A neutral Mo vacancy in ZrWMo2S8 (P-6m2) (36-atom cell, from the pure elements) was studied in HSE06 (remark: doubtful: it includes the strain energy of another functional's geometry), where its formation energy equals 6.5 eV. An iridium substitutional on strontium (IrSr) in strontium orthostannate (#138) (1-in-8 replacement) was studied in vdW-DF2, where its net spin moment of the cell equals 1.001 μB and its largest spin moment on one atom equals 0.612 μB. Within OFR2, Pd substituting for Mg in wolframite-type MgMoO4 (P2/c) (1 in 4) is found to have a net spin moment of the cell of 2 μB and a largest spin moment on one atom of 1.180 μB. PtNi$_{4}$Cu$_{4}$ (100) (#139) (thickness t = 11.4 Å) was studied in HSE06 (remark: doubtful: it includes the strain energy of another functional's geometry), where its surface energy equals 2.1 J/m2. Within r2SCAN+rVV10, CaCo$_{2}$B$_{2}$N (100) (#139) (thickness t = 5.1 Å) is found to have a density of states within about 0.2 eV of the Fermi level of 0.369 states/eV per atom, a spin polarisation near the Fermi level of -13.72 % and a largest spin moment on one atom of 1.299 μB. Within HSE06, a neutral N interstitial in BaLaTi2O6 (P4/mmm) (30-atom cell, from the pure elements) (remark: doubtful: it includes the strain energy of another functional's geometry) is found to have a formation energy of 2.6 eV. YbNi$_{2}$Si$_{2}$ (100) (#139) (thickness t = 7.8 Å) was studied in r²SCAN (remark: doubtful), where its density of states within about 0.2 eV of the Fermi level equals 1.689 states/eV per atom. Zr$_{4}$AsN$_{2}$S (#187) was studied in BEEF-vdW, where its density of states within about 0.4 eV of the Fermi level equals 0.362 states/eV per atom. Within optPBE-vdW, Ni$_{2}$HfGe$_{2}$ (#139) is found to have a density of states within about 0.4 eV of the Fermi level of 0.600 states/eV per atom. WTi3O8 (C2) was studied in HSE03 (remark: doubtful: the cells may be in different spin or electronic states, so their differences needn't come from the stated change), where its density of states within about 0.4 eV of the Fermi level equals 0.197 states/eV per atom, its spin polarisation near the Fermi level equals 77.32 % and its largest spin moment on one atom equals 0.515 μB. Within PBEsol, a tantalum substitutional on hafnium (TaHf) (8-fold site) in Hf$_{5}$In$_{3}$ (#193) (1-in-20 replacement) is found to have a density of states within about 0.4 eV of the Fermi level of 0.832 states/eV per atom. MgZrTiO$_{5}$ (100) (#12) (thickness t = 10.0 Å) was studied in PBEsol, where its surface energy equals 1.3 J/m2. Ba2N6BrCl (Pm) was studied in PBEsol+D3, where its mean electron effective mass equals 0.98 m_e. Within PBEsol, Ag substituting for Nb in NbS (P3m1) (1 in 18) is found to have a substitution energy of 2.2 eV. Neutral iridium on the titanium site (IrTi) in Ti$_{3}$Ir$_{2}$Zn$_{3}$ (#189) (supercell size: 24 atoms, reference: pure elements) was studied in HSE06 (remark: doubtful: it includes the strain energy of another functional's geometry), where its formation energy equals 1.0 eV. Within HSE06, an ultrathin sheet of CrPS$_{3}$Te (#12) (2-layer-thick film) is found to have a mean electron effective mass of 0.39 m_e. Within r²SCAN, V$_{2}$CSn MAX phase (11-20) (#194) (thickness t = 7.7 Å) is found to have a surface energy of 2.1 J/m2. A boron substitutional on carbon (BC) (next to 3 Si and 1 W) in WSi$_{5}$C$_{6}$ (#3) (1-in-12 replacement) was studied in r2SCAN+SOC, where its density of states within about 0.4 eV of the Fermi level equals 0.338 states/eV per atom. Within r²SCAN, RhIr$_{2}$Te$_{6}$ (#12) is found to have a lattice constant a of 20.04 Å, a lattice constant b of 4.027 Å, a lattice constant c of 5.410 Å, a density of 9.534 g/cm³, a mean distance to the nearest neighbour of 2.641 Å and a β of the conventional cell of 90.29 °. Sc3SeS2 (Immm) was studied in r2SCAN+SOC, where its density of states within about 0.4 eV of the Fermi level equals 0.546 states/eV per atom. Mn6Al2GaB6 (C2/m) was studied in optPBE-vdW, where its net magnetic moment equals 0.1 μB/atom. A silicon substitutional on arsenic (SiAs) in CsAsH (#12) (1-in-12 replacement) was studied in HSE06, where its calculated widest gap near the Fermi level equals 1.037 eV, its calculated gap between filled and empty levels equals 1.037 eV, its net spin moment of the cell equals 1 μB and its largest spin moment on one atom equals 0.059 μB. Within HSE06, a selenium substitutional on phosphorus (SeP) (next to 3 Ca and 4 Zn) in Ca$_{2}$Zn$_{2}$P$_{3}$ (#2) (1-in-12 replacement) is found to have a calculated widest gap near the Fermi level of 0.908 eV and a calculated gap between filled and empty levels of 0.000 eV. IrNiCu2 (P4mm) was studied in HSE12s, where its calculated band gap equals 0.0 eV.